Computed values

[HSE06] Ge(001)–GeO2 interface, Ge atom (bonded to 3 Ge at 2.48 to 2.54 Å; 4.7 Å from the defect's centre; 2.1 Å into the Ge from the interface) at interstitial H (charge -1; 5.0 Å into the Ge from the interface) in a stack (remark: one small model of the interface): germanium partial atomic charge (IAO scheme, ground state) = -0.21 e
[r2SCAN] Mo3Si in Pm-3n, free-standing 1.16 nm thick (100) film, 9 atomic layers, both faces Mo/Si-terminated, 300 K, current along the more conductive in-plane <100> axis (remark: not checked against measurements): conductance per unit width in the ballistic limit (Fermi energy shifted by -0.2 eV) = 12.1 G₀/nm, conductance per unit width in the ballistic limit (Fermi energy shifted by -0.1 eV) = 11.7 G₀/nm, conductance per unit width in the ballistic limit (Fermi energy shifted by +0.1 eV) = 13.0 G₀/nm, conductance per unit width in the ballistic limit (Fermi energy shifted by +0.2 eV) = 13.0 G₀/nm